According to DFT (r2SCAN), SnMgO2 (010) (P21/m, No. 11) (slab thickness = 7.0 Å) (remark: doubtful: it includes the strain energy of another functional's geometry) has a specific surface energy of 0.86 J m⁻².
At the DFT (PBEsol) level, NbTaAsP (010) (Imm2, No. 44) (slab thickness = 6.8 Å) (remark: doubtful: it includes the strain energy of another functional's geometry) shows a specific surface energy of 2.75 J m⁻².
According to DFT (PBEsol), ordered Hf0.5Ti1.5N (010) (Amm2, No. 38) (slab thickness = 3.5 Å) has a specific surface energy of 2.41 J m⁻².
At the DFT (PBE) level, FeNi (110) (P4/nmm, No. 129) (slab thickness = 3.5 Å) shows a specific surface energy of 2.27 J m⁻².
According to rev-vdW-DF2, NaCl-type lanthanum monoantimonide (001) (slab thickness = 9.8 Å) (remark: doubtful: it includes the strain energy of another functional's geometry) has a specific surface energy of 0.66 J m⁻².
At the PET-MAD-S 1.6 (machine-learned potential) level, IrRu (100) (C2/m, No. 12) (slab thickness = 8.8 Å) shows a specific surface energy of 2.49 J m⁻².
At the PBE+D3(BJ) level, the (110) surface of chalcopyrite AgInSe2 (I-42d) (4.4 Å film) (remark: doubtful: it includes the strain energy of another functional's geometry) shows a specific surface energy of 0.41 J m⁻².
Measurements on Ag (Fm-3m) find a mean surface energy of 1.13 J/m² (solid-vapor interface). At the SCC-DFTB (tight binding) level, the (110) facet of Ag (metallic silver) (slab thickness = 13.2 Å) shows a specific surface energy of 1.21 J m⁻².
At the r2SCAN+rVV10 level, ordered Mg0.2Zn0.8S (100) (I-4, No. 82) (slab thickness = 8.6 Å) (remark: doubtful: it includes the strain energy of another functional's geometry) shows a specific surface energy of 1.17 J m⁻².
According to PW91, the (11-20) surface of FeMo2 (P-3m1) (8.7 Å film) (remark: doubtful: it includes the strain energy of another functional's geometry) has a specific surface energy of 2.64 J m⁻².
At the MACE-MPA-0 (machine-learned potential) level, the (100) surface of CrFeAs (P4/nmm) (5.4 Å film) shows a specific surface energy of 1.40 J m⁻².
At the WC level, rock-salt lanthanum monophosphide (001) (Fm-3m, No. 225) (slab thickness = 9.1 Å) (remark: doubtful: it includes the strain energy of another functional's geometry) shows a specific surface energy of 0.69 J m⁻².